At the r2SCAN level, TiTa2Nb2B6 in Cmmm shows an absorption of a small sphere in water (400 to 700 nm) of 13 μm²/μm³ and an absorption of a small sphere in water (700 to 1350 nm) of 4.9 μm²/μm³.